First-principles data

[r2SCAN] Sr3Ni2In3 in Cmcm: volume per atom = 26.9 Å³/atom
[r2SCAN] SrCoGa4 in Pmma: average vacancy-set energy = 1.13 eV
[r2SCANh] BaMg7Zn24O32 in #1: magnetic moment = 0.00 Bohr magnetons per atom
[Boltzmann transport at a constant relaxation time (r2SCAN's bands fitted to HSE06's, with spin-orbit coupling)] Ag3AsSe4 in #121, temperature: 300, bands: hse06, doping: 20: S (p-type, 10²⁰ cm⁻³, 300 K, constant τ) = 163 μV/K, hole conductivity effective mass m*c (p = 10²⁰ cm⁻³, T = 300 K) = 0.86 m_0, p-type Fermi surface complexity factor Nv*K* at 10²⁰ cm⁻³ and 300 K = 2.3, peak thermoelectric power factor (PF) for holes at room temperature with a constant relaxation time of 10 fs = 13.7 μW/(cm K²), maximum p-type power factor along the best axis at room temperature (τ = 10 fs) = 13.8 μW/(cm K²), p-type power factor anisotropy at room temperature (best-axis peak over worst-axis value at the same doping) = 1.0
[r2SCAN+U] beta-MoO3 in #14: shear modulus = 37 GPa, Young's modulus = 84 GPa
[r2SCAN+rVV10] ZnBeSi2N4 in #82: density ρ = 4.19 g/cm3, energy relative to competing phases = 50 meV per atom, atomisation energy per atom = 5.49 eV/atom
[r2SCAN] Sc3Rh2Ga9 in Immm, (011) surface: surface energy = 1.31 J/m2
[r2SCAN+rVV10] SrCuSF in #129: shear modulus = 39 GPa, Young's modulus = 101 GPa
[DD-r2SCANH with spin-orbit coupling] ZnGa2S4 in #111: calculated E_gap = 3.67 eV
[r2SCAN+rVV10] Ba2ZnO3(010) slab in #15: surface energy = 0.78 J/m2
[r2SCAN] K2ZnGeO4 in #29: STH level depth = 1.40 eV, self-trapping energy of the hole polaron = 0.61 eV
[r2SCANh] Ca8In15SbO32 in R-3m, no spin: volume per atom = 14.3 Å³/atom